Computed values

Compound, Symmetry, System, Method, Lowest zone-centre optic mode frequency (negative when imaginary) [1/cm]
Nb3Pt3Ge2Si, P-62m, -, PET-OMat-S (machine-learned potential), 73.89
rhombohedral LiIBr2, "R-3m, #166", -, DFT (PBEsol), 49.97
tetragonal SrMgCdSi2, "P42/mmc, #131", -, PET-OMat-S (machine-learned potential), 54.78
orthorhombic Y2ScInN4, "Cmmm, #65", -, PET-OMAD-S (machine-learned potential), 92.31
Xe, P63/mmc, at 1.5 GPa, r2SCAN+D3(BJ), 32.39
tetragonal C4H8I4Sn, "P-421c, #114", -, CHGNet 0.3.0+D3(BJ) (machine-learned potential), -26.19
HfNiGa2, Cmcm, -, SevenNet-0 (machine-learned potential), 52.79
tetragonal Li2MnCl4, "I-4, #82", -, PET-OMat-S (machine-learned potential), 77.19